DFT results

At the DFT (r2SCAN) level, Nb₂₉Se₆S₄ (space group C2/m, #12) shows a bulk modulus of 89 GPa.

According to r²SCAN+rVV10, the Ac₃SbP₂(001) surface (space group Immm, #71) has a surface energy of 0.67 J/m².

According to G0W0 from r²SCAN, U3V2O11(SeO4)3 (space group C2) has a calculated band gap by G0W0 of 4.16 eV.

According to DFT (r2SCAN), Lu₃Mg₂GaGe₂O₁₂ (space group P1, #1) has a density of 7.87 g/cm³, an energy above competing phases of 68 meV/atom and a cohesive energy of 5.91 eV/atom.

According to DFT (r2SCAN), MgBe₂Ga₂N₄ (space group P-3m1, #164) has a volume of 9.2 Å³ per atom.

At the r²SCAN+rVV10 level, CsMgSb (space group P4/nmm, #129) shows a formation energy of -0.76 eV per atom.

At the r²SCAN+rVV10 level, Mg2RhAgSb2 (space group P-4m2) shows a shear modulus of 33 GPa and a Young's modulus of 87 GPa.

At the derived from HSE06, and from the study of doping limits (r²SCAN, against HSE06's band edges) level, chalcopyrite ZnGeP₂ (space group I-42d, #122) shows a span between the two doping limits of 1.85 eV.

At the DFT (r2SCAN) level, Co4AlSi3 (space group Im-3m) shows a formation energy of -0.45 eV per atom.

According to DFT (r2SCAN), Sn(SeO3)2 (space group Pa-3) (remark: with most of the surface rearranged) has a mean surface energy of the equilibrium shape of 0.52 J/m², a share of the equilibrium shape on its main form of face of 97 %, a flatness of the equilibrium shape of 1, an elongation of the equilibrium shape of 1, a sphericity of the equilibrium shape of 0.82 and a formation energy of a 5 nm particle of -1.068 eV per atom.

At the DFT (r2SCAN) level, ScHf₂CN₂ (space group Pmma, #51) shows a volume of 11.8 Å³ per atom.

At the DFT (r2SCAN) level, Y₆AgBi₂ (space group P-62m, #189) shows a magnetic moment of 0.61 μB per atom.

According to DFT (r2SCAN), Rb₃YTeO₆ (space group R-3c, #167) has a shear modulus of 27 GPa and a Young's modulus of 69 GPa.

According to DFT (r2SCAN), Co₃Ga₃Ge (space group R-3m, #166) has a formation energy of -0.10 eV per atom.

At the r²SCAN+rVV10 level, La₈Ni₂RuCu (space group Pm, #6) shows a density of 7.15 g/cm³, an energy above competing phases of 11 meV/atom, a cohesive energy of 4.74 eV/atom and a states at Fermi level of 0.89 per eV per atom.

According to HSE06+D3, CsGeBr3 (space group P212121) has a magnetic moment of 0.00 μB per atom.